We ran SevenNet-0 (machine-learned potential) on an isolated sheet of SbVTeSe3 and found that its energy of mixing from SbVSe4 and SbVTe4 as such sheets is -6.417 meV/atom.